Relaxed structures from a DFT study of Ba on Mg's site in MgZn3Se4 (P-43m)

They can include metastable forms and reference structures, such as a clean host or a free molecule. Learned potentials proposed many of the starting structures, and made any amorphous part.

A periodic cell (BaMg5Se24Zn18), relaxed in r2SCAN:
48
Lattice="-5.7376 -5.7376 5.7376 -5.7376 5.7376 5.7376 -5.7376 0 -11.4751" pbc="T T T"
Se -7.158 1.408 -7.265
Se -10.048 -1.488 -7.161
Mg -5.694 -0.007 -5.794
Zn -8.531 2.782 -5.756
Zn -8.513 -2.783 -5.725
Se -7.121 -1.397 -4.257
Se -9.989 1.459 -4.271
Se -13.153 3.986 -4.051
Se -9.713 -3.991 -3.989
Zn -2.944 0.003 -2.968
Zn -5.733 -2.87 -2.856
Zn -14.29 -0.044 -2.904
Zn -8.592 -0.001 -2.873
Zn -11.452 -2.789 -2.795
Zn -11.468 2.764 -2.796
Se -4.236 -1.484 -1.485
Se -7.204 1.491 -1.494
Se -9.986 4.238 -1.489
Se -7.159 -4.23 -1.392
Se -10.009 -1.371 -1.411
Se -12.964 1.402 -1.399
Mg -5.72 0.012 -0.092
Zn -8.603 -2.808 -0.007
Zn -8.605 2.854 -0.005
Mg -11.487 0.007 0.089
Se -10.047 -4.228 1.383
Se -7.2 -1.371 1.4
Se -4.239 1.409 1.393
Se -12.972 -1.485 1.482
Se -10.004 1.491 1.486
Se -7.224 4.233 1.481
Zn -11.474 -2.87 2.848
Zn -5.754 -2.783 2.788
Zn -5.737 2.767 2.796
Zn -8.615 -0.003 2.862
Zn -2.924 -0.048 2.898
Zn -14.264 0.007 2.956
Se -7.49 -3.994 3.973
Se -4.076 4.013 4.061
Se -10.086 -1.398 4.249
Se -7.218 1.455 4.262
Zn -8.687 -2.781 5.709
Mg -5.738 0.023 5.738
Zn -8.682 2.769 5.744
Ba -5.754 -5.638 5.754
Mg -11.518 -0.012 5.787
Se -7.163 -1.491 7.16
Se -10.058 1.405 7.257

A periodic cell (BaMg5Se24Zn18, charge +2), relaxed in r2SCAN:
48
Lattice="-5.7376 -5.7376 5.7376 -5.7376 5.7376 5.7376 -5.7376 0 -11.4751" pbc="T T T"
Zn -8.611 0.011 -8.522
Se -9.824 4.075 -7.3
Se -10.018 -1.493 -7.158
Se -7.132 1.419 -7.22
Mg -5.727 -0.081 -5.758
Zn -8.582 -2.892 -5.668
Mg -11.474 0.031 -5.719
Zn -8.517 2.779 -5.712
Se -12.924 -1.483 -4.285
Se -9.979 1.438 -4.251
Se -9.987 -4.272 -4.24
Se -7.184 -1.471 -4.237
Se -13.175 3.87 -3.881
Zn -2.968 -0.004 -3.048
Zn -11.43 -2.87 -2.87
Zn -8.577 -0.011 -2.857
Zn -5.755 2.872 -2.875
Zn -14.301 -0.015 -2.832
Zn -11.37 2.7 -2.688
Se -7.206 -4.247 -1.483
Se -4.171 -1.464 -1.47
Se -10.013 -1.439 -1.483
Se -7.195 1.472 -1.47
Se -9.951 4.234 -1.452
Se -12.953 1.37 -1.346
Ba -0.573 -0.067 -0.225
Zn -8.604 -2.837 -0.073
Mg -5.683 0.016 -0.078
Zn -8.569 2.849 0.02
Mg -11.443 -0.062 0.086
Se -10.069 -4.204 1.367
Se -7.239 -1.366 1.37
Se -4.178 1.417 1.398
Se -12.972 -1.499 1.5
Se -10.001 1.504 1.471
Se -7.172 4.246 1.506
Zn -5.663 -2.715 2.727
Zn -8.604 0.058 2.846
Zn -5.653 2.796 2.826
Zn -14.347 0.003 2.87
Zn -11.456 2.867 2.882
Se -7.593 -3.779 3.792
Se -10.082 -1.362 4.212
Se -7.173 1.477 4.259
Zn -8.714 -2.699 5.736
Mg -11.554 0.017 5.737
Zn -8.654 2.736 5.751
Se -10.055 1.398 7.247

A periodic cell (BaMg5Se24Zn18, charge +2, atomic moments summing to 1.3 μB), relaxed in r2SCAN with forces of up to 0.18 eV/Å left:
48
Lattice="-5.7376 -5.7376 5.7376 -5.7376 5.7376 5.7376 -5.7376 0 -11.4751" pbc="T T T"
Zn -8.677 -0.006 -8.483
Se -9.772 4.049 -7.36
Se -7.169 1.433 -7.232
Se -10.054 -1.497 -7.126
Mg -5.749 -0.056 -5.761
Zn -8.585 -2.874 -5.678
Mg -11.484 0.036 -5.714
Zn -8.513 2.808 -5.688
Se -9.963 1.444 -4.262
Se -9.942 -4.239 -4.202
Se -7.178 -1.474 -4.245
Se -13.234 3.834 -3.834
Zn -2.976 -0.008 -3.032
Zn -11.444 -2.868 -2.863
Zn -14.269 -0.034 -2.894
Zn -8.574 -0.024 -2.863
Zn -11.32 2.735 -2.726
Se -7.207 -4.234 -1.472
Se -4.191 -1.47 -1.464
Se -10.011 -1.445 -1.484
Se -7.2 1.481 -1.487
Se -12.961 1.418 -1.411
Se -9.952 4.253 -1.436
Ba -0.483 -0.113 -0.202
Mg -5.705 0.021 -0.079
Zn -8.613 -2.843 -0.048
Zn -8.568 2.841 0.024
Mg -11.426 -0.024 0.053
Se -10.076 -4.221 1.368
Se -7.226 -1.387 1.381
Se -4.192 1.413 1.414
Se -12.944 -1.463 1.48
Se -9.993 1.494 1.477
Se -7.181 4.256 1.499
Zn -5.67 -2.724 2.747
Zn -8.595 0.032 2.848
Zn -5.682 2.806 2.81
Zn -11.479 -2.866 2.858
Zn -14.321 -0.002 2.889
Zn -11.455 2.863 2.877
Se -7.596 -3.807 3.823
Se -10.084 -1.365 4.221
Se -7.176 1.483 4.259
Zn -8.728 -2.704 5.74
Mg -11.553 0.019 5.733
Zn -8.677 2.724 5.737
Se -7.169 -1.499 7.168
Se -10.056 1.389 7.258

A periodic cell (BaMg5Se24Zn18, charge +4), relaxed in r2SCAN with forces of up to 0.12 eV/Å left:
48
Lattice="-5.7376 -5.7376 5.7376 -5.7376 5.7376 5.7376 -5.7376 0 -11.4751" pbc="T T T"
Zn -8.741 -0.087 -8.384
Se -7.277 1.463 -7.21
Se -10.068 -1.543 -7.023
Zn -8.458 -2.956 -5.789
Mg -5.786 -0.083 -5.826
Mg -11.474 0.009 -5.606
Zn -8.427 2.931 -5.584
Se -9.742 -4.881 -4.844
Se -4.369 1.433 -4.402
Se -7.18 -1.535 -4.293
Se -9.876 1.468 -4.311
Se -13.156 3.765 -3.743
Zn -3 -0.002 -3.094
Zn -8.512 -0.013 -2.929
Zn -14.291 0.161 -2.783
Zn -11.055 2.849 -2.788
Zn -5.666 2.751 -2.82
Zn -11.812 -2.554 -2.563
Se -7.222 -4.189 -1.559
Se -9.96 -1.481 -1.575
Se -12.737 1.533 -1.529
Se -9.825 4.365 -1.463
Se -4.113 -1.457 -1.425
Se -7.175 1.412 -1.442
Se -15.474 -0.867 -0.837
Zn -8.677 -2.925 -0.072
Mg -5.711 -0.072 -0.024
Mg -11.285 0.015 0.01
Ba -1.238 0.029 -0.026
Zn -8.53 2.884 -0.018
Se -7.307 -1.479 1.444
Se -12.671 -1.511 1.491
Se -4.19 1.406 1.459
Se -9.918 1.55 1.474
Se -7.145 4.295 1.5
Zn -6.032 2.51 2.578
Zn -5.561 -2.715 2.772
Zn -14.108 -0.096 2.791
Zn -8.659 0.024 2.874
Zn -11.407 2.89 2.855
Se -7.567 -3.701 3.741
Se -10.134 -1.362 4.237
Se -7.183 1.408 4.327
Zn -8.795 -2.634 5.722
Mg -11.596 0.071 5.68
Zn -8.678 2.669 5.789
Se -7.338 -1.418 7.249
Se -10.091 1.389 7.245

A periodic cell (BaMg5Se24Zn18, charge -2), relaxed in r2SCAN with forces of up to 0.15 eV/Å left:
48
Lattice="-5.7376 -5.7376 5.7376 -5.7376 5.7376 5.7376 -5.7376 0 -11.4751" pbc="T T T"
Se -9.969 -1.594 -7.102
Se -7.02 1.781 -7.011
Mg -11.369 0.034 -5.763
Mg -5.711 0.027 -5.784
Zn -8.593 -2.961 -5.684
Zn -8.682 3.051 -5.75
Se -12.62 3.56 -4.519
Se -7.113 -1.504 -4.325
Se -12.86 -1.418 -4.281
Se -9.777 1.366 -4.269
Se -9.974 -4.235 -4.172
Zn -8.324 0.031 -2.866
Zn -2.914 0.074 -2.899
Zn -14.375 -0.133 -2.803
Zn -11.341 2.574 -2.803
Zn -11.222 -2.68 -2.743
Se -4.217 -1.543 -1.583
Se -7.174 -4.24 -1.476
Se -9.994 4.228 -1.492
Se -9.814 -1.294 -1.416
Se -12.923 1.355 -1.405
Se -6.987 1.409 -1.373
Se -15.863 -1.24 -1.284
Zn -8.495 2.877 -0.077
Zn -8.574 -2.861 -0.013
Mg -11.458 -0.049 0.053
Mg -5.346 -0.08 0.245
Se -4.441 2.076 1.243
Se -9.958 1.511 1.349
Se -10.019 -4.221 1.429
Se -7.156 -1.513 1.406
Se -7.277 4.375 1.445
Se -12.95 -1.427 1.548
Ba -1.624 0.753 1.554
Zn -3.696 -1.467 1.84
Zn -8.522 0.037 2.641
Zn -11.424 2.84 2.801
Zn -11.475 -2.866 2.867
Zn -5.775 -2.903 2.942
Zn -14.352 0.04 2.905
Zn -5.713 3.164 2.963
Se -10.053 -1.229 4.046
Se -7.075 1.363 4.061
Se -7.316 -4.203 4.236
Zn -8.659 -2.53 5.472
Zn -8.572 2.619 5.527
Mg -11.485 0.006 5.737
Se -9.995 1.391 7.212

A periodic cell (BaMg5Se24Zn18, charge -1, atomic moments summing to 0.6 μB), relaxed in r2SCAN with forces of up to 0.19 eV/Å left:
48
Lattice="-5.7376 -5.7376 5.7376 -5.7376 5.7376 5.7376 -5.7376 0 -11.4751" pbc="T T T"
Se -7.17 1.411 -7.292
Se -10.037 -1.492 -7.17
Mg -5.71 0.001 -5.824
Zn -8.529 2.766 -5.756
Zn -8.511 -2.77 -5.71
Se -9.978 1.423 -4.272
Se -7.103 -1.384 -4.244
Se -13.116 3.913 -4.085
Se -9.651 -3.968 -3.933
Zn -2.98 0.002 -3.014
Zn -14.309 -0.064 -2.869
Zn -8.583 -0.002 -2.866
Zn -5.724 -2.861 -2.848
Zn -11.443 -2.787 -2.795
Zn -11.456 2.711 -2.798
Se -4.234 -1.481 -1.483
Se -7.198 1.49 -1.494
Se -9.99 4.232 -1.503
Se -7.133 -4.198 -1.354
Se -9.994 -1.359 -1.396
Se -12.977 1.411 -1.38
Mg -5.704 0.025 -0.079
Zn -8.605 -2.8 0.008
Zn -8.61 2.858 -0.017
Mg -11.501 0.008 0.091
Se -10.085 -4.206 1.361
Se -7.208 -1.352 1.399
Se -4.204 1.41 1.388
Se -12.984 -1.475 1.491
Se -10.009 1.493 1.483
Se -7.243 4.231 1.469
Zn -11.487 -2.849 2.842
Zn -5.755 -2.777 2.784
Zn -2.879 -0.093 2.849
Zn -5.736 2.746 2.774
Zn -8.629 -0.002 2.863
Zn -14.221 0.019 2.995
Se -7.531 -3.982 3.897
Se -4.126 4.008 4.105
Se -10.095 -1.393 4.247
Se -7.223 1.424 4.249
Zn -8.663 -2.792 5.685
Mg -5.75 0.003 5.742
Zn -8.679 2.735 5.722
Ba -5.798 -5.529 5.799
Mg -11.509 -0.007 5.813
Se -7.18 -1.497 7.174
Se -10.056 1.416 7.274

A periodic cell (BaMg5Se24Zn18, charge +1, atomic moments summing to 0.7 μB), relaxed in r2SCAN with forces of up to 0.25 eV/Å left:
48
Lattice="-5.7376 -5.7376 5.7376 -5.7376 5.7376 5.7376 -5.7376 0 -11.4751" pbc="T T T"
Zn -8.647 -0.024 -8.492
Se -9.855 4.114 -7.292
Se -7.166 1.437 -7.231
Se -10.047 -1.5 -7.14
Mg -5.749 -0.06 -5.779
Zn -8.577 -2.889 -5.685
Mg -11.479 0.02 -5.708
Zn -8.532 2.816 -5.721
Se -12.92 -1.491 -4.29
Se -9.969 1.445 -4.261
Se -9.951 -4.244 -4.214
Se -7.174 -1.473 -4.249
Se -13.208 3.835 -3.853
Zn -2.967 -0.002 -3.047
Zn -11.426 -2.863 -2.862
Zn -8.576 -0.018 -2.867
Zn -5.746 2.868 -2.885
Zn -14.285 -0.041 -2.849
Zn -11.362 2.697 -2.697
Se -7.205 -4.241 -1.481
Se -4.173 -1.47 -1.47
Se -10.003 -1.438 -1.474
Se -7.189 1.476 -1.486
Se -12.945 1.375 -1.363
Se -9.956 4.242 -1.448
Zn -8.599 -2.834 -0.05
Mg -5.68 0.035 -0.089
Ba -0.615 -0.035 -0.124
Zn -8.572 2.844 0.013
Mg -11.441 -0.048 0.071
Se -10.073 -4.228 1.356
Se -7.204 -1.358 1.351
Se -4.171 1.415 1.41
Se -12.946 -1.488 1.488
Se -9.989 1.485 1.474
Se -7.175 4.24 1.496
Zn -5.667 -2.711 2.713
Zn -8.582 0.032 2.841
Zn -5.645 2.804 2.831
Zn -14.329 -0.007 2.872
Zn -11.448 2.865 2.873
Se -7.593 -3.784 3.785
Se -10.082 -1.364 4.217
Se -7.169 1.47 4.259
Zn -8.715 -2.701 5.729
Mg -11.555 0.017 5.735
Zn -8.659 2.721 5.752
Se -10.053 1.386 7.246

A periodic cell (BaMg5Se24Zn18, charge +3, atomic moments summing to 0.7 μB), relaxed in r2SCAN with forces of up to 0.16 eV/Å left:
48
Lattice="-5.7376 -5.7376 5.7376 -5.7376 5.7376 5.7376 -5.7376 0 -11.4751" pbc="T T T"
Zn -8.788 -0.083 -8.397
Se -7.293 1.459 -7.207
Se -10.105 -1.579 -7.038
Zn -8.414 -2.953 -5.848
Mg -5.769 -0.058 -5.823
Mg -11.467 0 -5.621
Zn -8.42 2.904 -5.552
Se -7.183 -1.522 -4.31
Se -9.916 1.484 -4.302
Se -13.284 3.775 -3.736
Zn -2.994 0.008 -3.058
Zn -8.531 -0.007 -2.945
Zn -14.245 0.219 -2.775
Zn -11.194 2.84 -2.793
Zn -5.633 2.752 -2.81
Zn -11.831 -2.529 -2.53
Se -7.199 -4.207 -1.556
Se -9.935 -1.509 -1.573
Se -7.191 1.449 -1.488
Se -9.877 4.358 -1.505
Se -4.143 -1.461 -1.447
Se -12.65 1.444 -1.443
Se -15.389 -0.878 -0.833
Mg -5.702 0.002 -0.082
Zn -8.568 2.894 -0.056
Zn -8.601 -2.897 -0.044
Ba -1.105 -0.042 -0.045
Mg -11.246 -0.042 0.051
Se -15.408 0.849 0.895
Se -10.073 -4.284 1.326
Se -7.232 -1.382 1.354
Se -12.654 -1.539 1.514
Se -4.217 1.433 1.479
Se -9.902 1.541 1.477
Se -7.177 4.29 1.479
Zn -6.061 2.518 2.582
Zn -5.701 -2.701 2.738
Zn -14.088 -0.123 2.813
Zn -8.605 -0.001 2.849
Zn -11.409 2.889 2.834
Se -7.651 -3.733 3.795
Se -10.096 -1.358 4.24
Se -7.202 1.428 4.349
Mg -11.568 0.055 5.691
Zn -8.791 -2.66 5.753
Zn -8.732 2.693 5.805
Se -7.336 -1.403 7.261
Se -10.122 1.384 7.287

A periodic cell (BaMg5Se24Zn18, charge +2), relaxed in r2SCAN with forces of up to 0.30 eV/Å left:
48
Lattice="-5.7376 -5.7376 5.7376 -5.7376 5.7376 5.7376 -5.7376 0 -11.4751" pbc="T T T"
Se -7.257 1.44 -7.172
Se -10.075 -1.518 -7.114
Zn -8.48 -2.907 -5.863
Mg -11.45 0.036 -5.714
Mg -5.747 -0.044 -5.728
Zn -8.22 2.746 -5.354
Se -7.287 -1.468 -4.274
Se -10.011 1.58 -4.294
Zn -14.06 0.474 -2.978
Zn -11.346 3.212 -3.007
Zn -5.776 -2.827 -2.879
Zn -8.661 0.036 -2.896
Zn -2.991 0.147 -2.813
Zn -5.602 2.708 -2.61
Zn -11.873 -2.502 -2.499
Se -12.602 1.782 -1.582
Se -7.247 -4.189 -1.476
Se -10.023 -1.455 -1.479
Se -4.265 -1.48 -1.472
Se -9.908 4.442 -1.523
Se -7.259 1.407 -1.392
Se -14.492 -0.844 -0.87
Zn -8.75 2.863 -0.083
Zn -8.663 -2.86 0.036
Mg -5.758 -0.096 -0.003
Mg -11.544 0.023 -0.028
Se -15.346 0.745 0.738
Se -10.06 -4.272 1.464
Se -7.292 -1.438 1.505
Se -1.622 -1.357 1.531
Se -10.068 1.497 1.47
Se -4.352 1.456 1.523
Se -7.34 4.292 1.456
Se -12.568 -1.559 1.721
Zn -6.446 2.224 2.278
Zn -14.108 -0.051 2.797
Zn -8.774 -0.05 2.87
Zn -5.903 -2.8 2.976
Zn -3.027 -0.034 2.983
Se -7.345 -4.16 4.355
Se -10.035 -1.444 4.405
Se -7.359 1.435 4.36
Ba -5.992 4.537 4.52
Mg -11.568 0.034 5.733
Zn -8.687 -2.81 5.839
Zn -8.796 2.909 5.938
Se -7.274 -1.356 7.24
Se -10.173 1.478 7.33

A periodic cell (BaMg5Se24Zn18, charge +1, net moment 1 μB), relaxed in HSE06 with forces of up to 0.27 eV/Å left:
48
Lattice="-5.7376 -5.7376 5.7376 -5.7376 5.7376 5.7376 -5.7376 0 -11.4751" pbc="T T T"
Zn -8.646 -0.024 -8.482
Se -7.167 1.445 -7.224
Se -9.937 4.177 -7.232
Se -10.043 -1.502 -7.129
Mg -5.746 -0.052 -5.779
Zn -8.575 -2.908 -5.679
Mg -11.483 0.016 -5.703
Zn -8.565 2.831 -5.735
Se -12.919 -1.485 -4.273
Se -7.168 -1.474 -4.257
Se -9.971 1.437 -4.267
Se -9.978 -4.269 -4.239
Se -13.202 3.834 -3.868
Zn -2.967 -0.029 -3.061
Zn -11.414 -2.871 -2.861
Zn -8.573 -0.017 -2.873
Zn -14.308 -0.051 -2.825
Zn -11.35 2.693 -2.7
Se -7.196 -4.239 -1.481
Se -4.17 -1.471 -1.462
Se -10.007 -1.43 -1.47
Se -7.181 1.474 -1.491
Se -12.94 1.374 -1.37
Se -9.956 4.253 -1.449
Zn -8.601 -2.834 -0.056
Mg -5.684 0.03 -0.089
Ba -0.632 -0.005 -0.102
Zn -8.567 2.846 0.002
Mg -11.447 -0.044 0.074
Se -10.064 -4.229 1.368
Se -7.199 -1.368 1.36
Se -4.168 1.406 1.406
Se -12.959 -1.483 1.478
Se -9.988 1.486 1.467
Se -7.162 4.231 1.485
Zn -5.64 -2.709 2.702
Zn -11.491 -2.858 2.848
Zn -8.585 0.035 2.841
Zn -5.631 2.815 2.839
Zn -14.332 0.008 2.867
Zn -11.441 2.87 2.87
Se -7.577 -3.801 3.781
Se -10.069 -1.375 4.223
Se -7.156 1.46 4.249
Zn -8.704 -2.696 5.743
Mg -11.551 0.012 5.729
Zn -8.653 2.704 5.734
Se -10.045 1.376 7.235

A periodic cell (BaMg5Se24Zn18), relaxed in HSE06:
48
Lattice="-5.7376 -5.7376 5.7376 -5.7376 5.7376 5.7376 -5.7376 0 -11.4751" pbc="T T T"
Se -7.159 1.41 -7.263
Se -10.049 -1.488 -7.159
Mg -5.695 -0.006 -5.796
Zn -8.54 2.779 -5.755
Zn -8.516 -2.786 -5.721
Se -7.123 -1.392 -4.26
Se -9.998 1.453 -4.274
Se -13.15 3.994 -4.053
Se -9.72 -4.001 -3.988
Zn -2.949 -0.001 -2.967
Zn -5.731 -2.858 -2.856
Zn -14.288 -0.042 -2.904
Zn -8.592 0.007 -2.872
Zn -11.454 -2.782 -2.794
Zn -11.47 2.762 -2.797
Se -4.237 -1.48 -1.474
Se -7.195 1.488 -1.492
Se -9.987 4.237 -1.485
Se -7.154 -4.233 -1.398
Se -10.005 -1.371 -1.408
Se -12.964 1.402 -1.398
Mg -5.72 0.012 -0.088
Zn -8.603 -2.821 -0.005
Zn -8.605 2.845 -0.006
Mg -11.486 0.007 0.084
Se -10.052 -4.233 1.388
Se -7.202 -1.37 1.398
Se -4.24 1.406 1.394
Se -12.97 -1.484 1.468
Se -10.013 1.489 1.483
Se -7.223 4.233 1.477
Zn -11.475 -2.86 2.848
Zn -5.75 -2.781 2.782
Zn -5.733 2.768 2.794
Zn -8.615 0.007 2.862
Zn -2.927 -0.044 2.902
Zn -14.258 0 2.956
Se -7.482 -4.001 3.973
Se -4.082 4.021 4.068
Se -10.083 -1.393 4.251
Se -7.208 1.453 4.265
Zn -8.689 -2.787 5.707
Mg -5.738 0.018 5.738
Zn -8.674 2.771 5.742
Ba -5.757 -5.637 5.756
Mg -11.517 -0.011 5.788
Se -7.166 -1.49 7.156
Se -10.053 1.405 7.251

A periodic cell (BaMg5Se24Zn18, charge +1, net moment 1 μB), relaxed in HSE06:
48
Lattice="-5.7376 -5.7376 5.7376 -5.7376 5.7376 5.7376 -5.7376 0 -11.4751" pbc="T T T"
Se -7.197 1.405 -7.285
Zn -8.434 -2.732 -5.789
Mg -5.695 0.025 -5.813
Zn -8.614 2.788 -5.801
Ba -11.296 -5.424 -5.475
Se -7.111 -1.371 -4.256
Se -10.02 1.44 -4.299
Se -9.488 -3.825 -3.758
Zn -2.942 -0.043 -2.968
Zn -8.596 0.041 -2.883
Zn -11.515 2.761 -2.866
Zn -5.737 2.852 -2.9
Zn -11.52 -2.714 -2.713
Se -4.259 -1.482 -1.479
Se -7.201 1.483 -1.494
Se -10.038 4.213 -1.497
Se -7.189 -4.204 -1.441
Se -9.987 -1.356 -1.396
Se -12.99 1.386 -1.445
Mg -5.737 0.001 -0.073
Zn -8.611 -2.817 0.036
Zn -8.623 2.828 -0.02
Mg -11.508 0.023 0.072
Se -10.039 -4.253 1.397
Se -12.973 -1.517 1.428
Se -7.195 -1.404 1.425
Se -4.27 1.413 1.41
Se -7.243 4.226 1.436
Se -10.016 1.467 1.471
Zn -5.768 -2.853 2.786
Zn -5.778 2.783 2.792
Zn -2.95 -0.078 2.853
Zn -8.622 -0.012 2.858
Zn -11.435 2.889 2.856
Zn -14.215 -0.14 2.995
Se -7.416 -4.139 4.038
Se -4.217 4.103 4.127
Se -10.077 -1.431 4.234
Se -4.317 -1.529 4.309
Se -7.22 1.43 4.251
Zn -8.696 -2.853 5.673
Mg -11.526 -0.038 5.749
Mg -5.756 -0.007 5.722
Zn -8.672 2.767 5.701
Se -7.183 -1.528 7.147
Se -10.062 1.397 7.203
Se -7.373 4.053 7.307
Zn -8.618 -0.082 8.547

A periodic cell (BaMg5Se24Zn18, charge +2, net moment 2 μB), relaxed in HSE06:
48
Lattice="-5.7376 -5.7376 5.7376 -5.7376 5.7376 5.7376 -5.7376 0 -11.4751" pbc="T T T"
Zn -8.671 -0.028 -8.399
Se -7.116 1.425 -7.237
Se -9.879 4.157 -7.247
Se -10.109 -1.476 -7.097
Mg -5.717 -0.053 -5.754
Zn -8.48 2.833 -5.762
Zn -8.634 -2.845 -5.659
Mg -11.529 0.049 -5.678
Se -10.004 -4.3 -4.3
Se -7.148 -1.49 -4.263
Se -9.89 1.42 -4.314
Se -13.217 3.699 -3.71
Zn -2.978 -0.079 -3.038
Zn -11.405 -2.883 -2.901
Zn -8.528 -0.028 -2.871
Zn -11.101 2.783 -2.777
Se -13.009 1.559 -1.565
Se -7.218 -4.205 -1.484
Se -10.026 -1.413 -1.51
Se -7.157 1.479 -1.496
Se -4.172 -1.484 -1.41
Se -9.866 4.301 -1.418
Zn -8.635 -2.811 -0.06
Ba -0.674 -0.168 -0.078
Mg -5.711 0.009 -0.056
Mg -11.445 0.05 -0.026
Zn -8.524 2.828 0.023
Se -10.042 -4.216 1.406
Se -12.923 -1.412 1.414
Se -7.239 -1.391 1.405
Se -4.159 1.362 1.431
Se -9.998 1.495 1.45
Se -7.152 4.212 1.516
Zn -5.658 -2.726 2.745
Zn -11.498 -2.816 2.832
Zn -14.303 0.051 2.831
Zn -5.609 2.795 2.849
Zn -8.616 0.046 2.857
Zn -11.428 2.866 2.885
Se -7.602 -3.839 3.824
Se -10.083 -1.373 4.237
Se -7.175 1.48 4.26
Mg -11.618 -0.004 5.706
Zn -8.742 -2.708 5.772
Zn -8.702 2.637 5.768
Se -7.195 -1.492 7.196
Se -10.133 1.354 7.23
Zn -8.621 -0.062 8.57

A periodic cell (BaMg5Se24Zn18, charge +2), relaxed in HSE06:
48
Lattice="-5.7376 -5.7376 5.7376 -5.7376 5.7376 5.7376 -5.7376 0 -11.4751" pbc="T T T"
Zn -8.654 -0.063 -8.389
Se -7.124 1.431 -7.24
Se -9.974 4.211 -7.174
Se -10.117 -1.488 -7.094
Mg -5.711 -0.044 -5.76
Zn -8.51 2.852 -5.78
Zn -8.642 -2.858 -5.656
Mg -11.53 0.044 -5.669
Se -10.027 -4.316 -4.316
Se -12.948 -1.486 -4.259
Se -7.143 -1.491 -4.273
Se -9.881 1.406 -4.32
Se -13.178 3.648 -3.685
Zn -2.963 -0.096 -3.048
Zn -11.399 -2.882 -2.908
Zn -8.52 -0.04 -2.876
Zn -11.076 2.765 -2.765
Se -7.208 -4.214 -1.5
Se -10.015 -1.423 -1.511
Se -13.034 1.544 -1.546
Se -7.158 1.486 -1.513
Se -4.152 -1.482 -1.401
Se -9.857 4.307 -1.418
Zn -8.608 -2.806 -0.069
Mg -5.693 0.043 -0.068
Ba -0.817 -0.11 -0.003
Mg -11.44 0.048 -0.038
Zn -8.522 2.825 0.017
Se -10.016 -4.214 1.409
Se -12.924 -1.417 1.402
Se -7.219 -1.357 1.371
Se -4.135 1.361 1.445
Se -9.994 1.5 1.448
Se -7.136 4.205 1.507
Zn -5.67 -2.694 2.705
Zn -11.497 -2.816 2.818
Zn -8.604 0.049 2.841
Zn -14.306 0.053 2.812
Zn -5.597 2.804 2.867
Zn -11.42 2.873 2.882
Se -7.591 -3.837 3.796
Se -10.066 -1.382 4.226
Se -7.174 1.478 4.259
Mg -11.604 -0.008 5.697
Zn -8.727 -2.708 5.766
Zn -8.695 2.619 5.779
Se -10.136 1.347 7.24
Zn -8.659 -0.079 8.61

A periodic cell (BaMg5Se24Zn18, charge +4), relaxed in HSE06:
48
Lattice="-5.7376 -5.7376 5.7376 -5.7376 5.7376 5.7376 -5.7376 0 -11.4751" pbc="T T T"
Zn -8.745 -0.073 -8.367
Se -7.266 1.458 -7.197
Se -10.066 -1.541 -7.013
Zn -8.461 -2.96 -5.784
Mg -5.783 -0.084 -5.815
Mg -11.475 0.006 -5.604
Zn -8.438 2.934 -5.591
Se -4.368 1.441 -4.403
Se -7.175 -1.54 -4.295
Se -9.867 1.45 -4.327
Se -13.149 3.767 -3.739
Zn -3.009 -0.012 -3.1
Zn -8.502 -0.017 -2.93
Zn -14.307 0.154 -2.775
Zn -11.024 2.849 -2.798
Zn -5.678 2.756 -2.82
Zn -11.808 -2.555 -2.564
Se -7.217 -4.187 -1.569
Se -9.961 -1.468 -1.567
Se -12.746 1.556 -1.56
Se -9.821 4.378 -1.452
Se -4.112 -1.446 -1.407
Se -7.169 1.403 -1.434
Se -15.512 -0.853 -0.819
Zn -8.668 -2.924 -0.079
Mg -5.726 -0.082 -0.009
Mg -11.293 0.033 -0.002
Ba -1.284 0.033 -0.019
Zn -8.524 2.882 -0.021
Se -15.51 0.839 0.878
Se -4.182 1.39 1.446
Se -12.667 -1.501 1.47
Se -7.305 -1.511 1.476
Se -9.918 1.546 1.468
Se -7.137 4.297 1.496
Zn -6.008 2.514 2.579
Zn -5.543 -2.729 2.774
Zn -14.107 -0.095 2.783
Zn -8.654 0.026 2.876
Zn -11.395 2.895 2.854
Se -7.568 -3.705 3.747
Se -10.138 -1.355 4.236
Se -7.169 1.401 4.327
Zn -8.808 -2.618 5.734
Mg -11.604 0.075 5.674
Zn -8.672 2.662 5.777
Se -7.338 -1.408 7.249
Se -10.083 1.376 7.231

A periodic cell (BaMg5Se24Zn18, charge +4), relaxed in HSE06:
48
Lattice="-5.7376 -5.7376 5.7376 -5.7376 5.7376 5.7376 -5.7376 0 -11.4751" pbc="T T T"
Zn -8.759 -0.081 -8.346
Se -7.268 1.458 -7.208
Se -10.092 -1.536 -6.996
Zn -8.475 -2.939 -5.783
Mg -5.787 -0.084 -5.825
Mg -11.494 0.008 -5.593
Zn -8.426 2.93 -5.592
Se -4.381 1.436 -4.413
Se -7.166 -1.546 -4.295
Se -9.855 1.442 -4.333
Se -13.155 3.712 -3.678
Zn -3.017 -0.004 -3.095
Zn -8.488 -0.019 -2.93
Zn -14.326 0.147 -2.799
Zn -5.673 2.763 -2.826
Zn -10.981 2.863 -2.818
Zn -11.806 -2.551 -2.562
Se -7.228 -4.174 -1.572
Se -9.964 -1.456 -1.569
Se -12.769 1.591 -1.6
Se -4.102 -1.452 -1.398
Se -7.159 1.411 -1.444
Se -9.808 4.375 -1.444
Se -15.486 -0.857 -0.824
Zn -8.679 -2.921 -0.074
Mg -5.724 -0.081 -0.016
Mg -11.291 0.045 -0.007
Ba -1.215 0.02 -0.007
Zn -8.509 2.879 -0.016
Se -15.482 0.841 0.88
Se -4.179 1.383 1.449
Se -12.664 -1.492 1.462
Se -7.304 -1.509 1.477
Se -9.915 1.544 1.464
Se -7.143 4.297 1.508
Zn -6.008 2.512 2.574
Zn -5.541 -2.739 2.782
Zn -14.099 -0.098 2.789
Zn -8.658 0.021 2.882
Zn -11.384 2.892 2.858
Se -7.589 -3.682 3.724
Se -10.156 -1.343 4.241
Se -7.17 1.404 4.325
Zn -8.821 -2.619 5.724
Mg -11.629 0.076 5.673
Zn -8.677 2.644 5.788
Se -10.109 1.363 7.225
Se -7.347 -1.42 7.251
